Simulation summary

Within r²SCAN, Ti5Co4Au (P4/mmm) is found to have an occupation n_3d per Ti atom of 2.9, an occupied Ti 3d band center relative to the Fermi level of -2.16 eV, an occupation n_3d per Co atom of 7.8, an occupied Co 3d band center relative to the Fermi level of -2.61 eV, an occupation n_5d per Au atom of 9.6 and an occupied Au 5d band center relative to the Fermi level of -5.30 eV.
Within r2SCAN+U+rVV10, KHgMnBr6 (P-31c) is found to have an occupation n_4p per Br atom of 5.5 and an occupied Br 4p band center relative to the Fermi level of -1.83 eV.
Within r²SCAN, Ti3VFe2 (P4/mmm) is found to have an occupation n_3d per Ti atom of 2.9, an occupied Ti 3d band center relative to the Fermi level of -2.10 eV, an occupation n_3d per V atom of 3.9, an occupied V 3d band center relative to the Fermi level of -1.65 eV, an occupation n_3d per Fe atom of 7.0 and an occupied Fe 3d band center relative to the Fermi level of -1.98 eV.
Within r²SCAN, YbAu2In4 (P2_1/m) is found to have an occupation n_5s per In atom of 1.1, an occupied In 5s band center relative to the Fermi level of -5.77 eV, an occupation n_5p per In atom of 2.1 and an occupied In 5p band center relative to the Fermi level of -3.38 eV.
Within r²SCAN, Ca2TaIr4Ga3 (P-4m2) is found to have an occupation n_4p per Ga atom of 2.4 and an occupied Ga 4p band center relative to the Fermi level of -3.31 eV.
Ni2RhSe6 (C2/m) was studied in r2SCAN+rVV10, where its occupation n_3d per Ni atom equals 8.6, its occupied Ni 3d band center relative to the Fermi level equals -2.75 eV, its occupation n_4d per Rh atom equals 7.9, its occupied Rh 4d band center relative to the Fermi level equals -2.72 eV, its occupation n_4p per Se atom equals 4.3 and its occupied Se 4p band center relative to the Fermi level equals -3.59 eV.
Within r2SCAN+rVV10, ordered Sr0.25Ca0.75Br2 (R-3m) is found to have an occupation n_4p per Br atom of 5.7 and an occupied Br 4p band centre relative to the VBM of -1.29 eV.
Within r2SCAN+rVV10, Cu2TaSe4 (P-42m) is found to have an occupation n_3d per Cu atom of 9.6, an occupied Cu 3d band center relative to the Fermi level of -2.42 eV, an occupation n_5d per Ta atom of 3.9, an occupation n_4p per Se atom of 4.5 and an occupied Se 4p band center relative to the Fermi level of -2.76 eV.
Within r2SCAN+rVV10, AlTe (P-6m2) is found to have an occupation n_3p per Al atom of 1.9, an occupation n_5s per Te atom of 1.7, an occupied Te 5s band centre relative to the VBM of -11.56 eV, an occupation n_5p per Te atom of 4.3 and an occupied Te 5p band centre relative to the VBM of -3.07 eV.
Within r²SCAN, YCu3 (Pmmn) is found to have an occupation n_4d per Y atom of 2.2, an occupied Y 4d band center relative to the Fermi level of -2.28 eV, an occupation n_3d per Cu atom of 9.7 and an occupied Cu 3d band center relative to the Fermi level of -3.20 eV.
Ce2Pt8P (Amm2) was studied in r²SCAN, where its occupation n_3p per P atom equals 3.4 and its occupied P 3p band center relative to the Fermi level equals -5.76 eV.
Within r2SCAN+rVV10, NbOF3 (Cmcm) is found to have an occupation n_4d per Nb atom of 2.3, an occupied Nb 4d band centre relative to the VBM of -3.59 eV, an occupation n_2p per O atom of 4.7, an occupied O 2p band centre relative to the VBM of -1.88 eV, an occupation n_2p per F atom of 5.5 and an occupied F 2p band centre relative to the VBM of -2.40 eV.
Ba4NpPu3O12 (R-3) was studied in r2SCAN+U, where its occupation n_6d per Pu atom equals 1.5, its occupied Pu 6d band centre relative to the VBM equals -3.80 eV, its occupation n_5f per Pu atom equals 4.8, its occupied Pu 5f band centre relative to the VBM equals -1.56 eV, its occupation n_2p per O atom equals 4.9 and its occupied O 2p band centre relative to the VBM equals -3.04 eV.
LaNiRhGa2 (P4/nmm) was studied in r²SCAN, where its occupation n_5d per La atom equals 2.1, its occupied La 5d band center relative to the Fermi level equals -2.71 eV, its occupation n_4f per La atom equals 0.2, its occupied La 4f band center relative to the Fermi level equals -1.75 eV, its occupation n_3d per Ni atom equals 8.9 and its occupied Ni 3d band center relative to the Fermi level equals -1.77 eV.
Within r2SCAN+rVV10, NaAgSrBr4 (Imma) is found to have an occupation n_4d per Ag atom of 9.9, an occupied Ag 4d band centre relative to the VBM of -1.63 eV, an occupation n_4p per Br atom of 5.7 and an occupied Br 4p band centre relative to the VBM of -1.72 eV.
Y2Co2GeSiC (Cm) was studied in r²SCAN, where its occupation n_4d per Y atom equals 2.2, its occupation n_3d per Co atom equals 7.8, its occupied Co 3d band center relative to the Fermi level equals -2.51 eV, its occupation n_4s per Ge atom equals 1.4, its occupied Ge 4s band center relative to the Fermi level equals -9.28 eV and its occupation n_4p per Ge atom equals 3.0.
V9Se8 (P1) was studied in r²SCAN, where its occupation n_3d per V atom equals 3.9, its occupied V 3d band centre relative to the VBM equals -1.73 eV, its occupation n_4p per Se atom equals 4.6 and its occupied Se 4p band centre relative to the VBM equals -3.95 eV.
Within r²SCAN, MnCu5Ga2 (P4/mmm) is found to have an occupation n_3d per Mn atom of 5.6, an occupied Mn 3d band center relative to the Fermi level of -3.22 eV, an occupation n_3d per Cu atom of 9.7, an occupied Cu 3d band center relative to the Fermi level of -3.47 eV, an occupation n_4s per Ga atom of 1.3 and an occupied Ga 4s band center relative to the Fermi level of -7.38 eV.
CeAgNSe (P4/nmm) was studied in r²SCAN, where its occupation n_2p per N atom equals 3.7, its occupied N 2p band centre relative to the VBM equals -2.20 eV, its occupation n_4p per Se atom equals 4.7 and its occupied Se 4p band centre relative to the VBM equals -2.67 eV.
Within r²SCAN, RhPt8Ga6 (R-3) is found to have an occupation n_4d per Rh atom of 8.4, an occupied Rh 4d band center relative to the Fermi level of -2.79 eV, an occupation n_5d per Pt atom of 9.0, an occupied Pt 5d band center relative to the Fermi level of -3.96 eV, an occupation n_4s per Ga atom of 1.1 and an occupied Ga 4s band center relative to the Fermi level of -8.17 eV.
LiYbBO3 (P2_1/c) was studied in r²SCAN, where its occupation n_5d per Yb atom equals 0.9, its occupied Yb 5d band centre relative to the VBM equals -7.83 eV, its occupation n_4f per Yb atom equals 13.9, its occupied Yb 4f band centre relative to the VBM equals -0.11 eV, its occupation n_2p per B atom equals 1.1 and its occupied B 2p band centre relative to the VBM equals -9.23 eV.
Within r²SCAN, KZnBr3·2H2O (P2_1/c) is found to have an occupation n_1s per H atom of 0.4, an occupied H 1s band centre relative to the VBM of -7.46 eV, an occupation n_4p per Br atom of 5.7 and an occupied Br 4p band centre relative to the VBM of -0.86 eV.
Zr2Ni9Sn (P4/mmm) was studied in r²SCAN, where its occupation n_5p per Sn atom equals 3.0 and its occupied Sn 5p band center relative to the Fermi level equals -4.73 eV.
Sc2SnO (Pnma) was studied in r²SCAN, where its occupation n_2p per O atom equals 4.9 and its occupied O 2p band center relative to the Fermi level equals -6.24 eV.